- initially clean monoclinic HfO2(-111) with 6.9 O per nm² each replaced by 2 Br, reaction O(surface) + 2 HBr(g) → 2 Br(surface) + H2O(g), 1.31 nm² cell: (RPA+rSE)@PBEsol//r2SCAN+rVV10 (remark: not checked against measurements; a rebuilt layer, which a real surface needn't reach; rSE may overbind here) coverage-averaged reaction energy, 0 → this coverage -0.51 eV
- rearranged OH-bearing amorphous Al2O3 slab with 5.4 Cl atoms per nm² in place of OH, reaction OH(surface) + 1/2 Cl2(g) → Cl(surface) + 1/2 O2(g) + 1/2 H2(g), 1.11 nm² cell: RPBE//r2SCAN+rVV10 (remark: not checked against measurements; a rebuilt layer, which a real surface needn't reach; one patch of a glass that a learned potential made) coverage-averaged reaction energy, 0 → this coverage 1.41 eV
- F/Al(111) with 14.5 F atoms nm⁻² adsorbed on the originally clean surface, reaction F(g) → F(surface), 0.83 nm² cell: RPBE//r2SCAN+rVV10 (remark: r2SCAN+rVV10 missed its lab check; a rebuilt layer, which a real surface needn't reach) coverage-averaged reaction energy, 0 → this coverage -5.13 eV
- Si(100)-(2×1):H,OH (one OH and one H per dimer, every OH on the same side of the row) after substituting F for 3.4 OH per nm², reaction OH(surface) + HF(g) → F(surface) + H2O(g), 1.18 nm² cell: r2SCAN+rVV10 (remark: this method missed its lab check on metals) coverage-averaged reaction energy, 0 → this coverage -0.36 eV, interval-averaged reaction energy (coverage from 2.5/nm² to the current coverage) -0.38 eV
- I/Cu(111) with 1.5 I atoms nm⁻² adsorbed on the originally clean surface, reaction HI(g) → I(surface) + 1/2 H2(g), 0.66 nm² cell: r2SCAN+rVV10 (remark: this method missed its lab check) coverage-averaged reaction energy, 0 → this coverage -2.00 eV
- F-substituted β-Si3N4(0001) (6.0 F/nm² and 6.0 NH/nm² before substitution, 1.3 N/nm² removed, 3 F added per N removed), reaction N(surface) + 3/2 F2(g) → 3 F(surface) + 1/2 N2(g), 1.50 nm² cell: HSE06//r2SCAN+rVV10 (remark: not checked against measurements; a rebuilt layer, which a real surface needn't reach) coverage-averaged reaction energy, 0 → this coverage -9.53 eV